Simulation summary

At the rVV10 level, a sheet of Ga6Se5S (Cm, No. 8) (2 layers) (remark: doubtful) shows a valence band maximum below the vacuum level of 5.71 eV.
At the vdW-DF level, a sheet of Mo3S5Te (Cm, No. 8) (2 layers) (remark: doubtful) shows a valence band maximum below the vacuum level of 4.48 eV.
According to r2SCAN+D4, the (100) surface of Mg2CdS2Se (Cmc21) (18.5 Å film) has a valence band maximum below the vacuum level of 6.41 eV.
According to HISS, the (001) surface of CuYS2 (P212121, No. 19) (6.2 Å film) has a valence band maximum below the vacuum level of 6.62 eV.
At the AM05 level, the (11-20) surface of CaKSbI6 (P312, No. 149) (7.8 Å film) shows a valence band maximum below the vacuum level of 6.07 eV.
According to BEEF-vdW, a sheet of NbSe2Cl2 (P-1, No. 2) (2 layers) has a valence band maximum below the vacuum level of 5.52 eV.
According to LDA, the (110) surface of B2CS (I-42d) (10.2 Å film) has a valence band maximum below the vacuum level of 5.40 eV.
According to PBEsol, the (010) surface of BiSnCuSe3 (P21/m, No. 11) (8.1 Å film) has a valence band maximum below the vacuum level of 4.97 eV.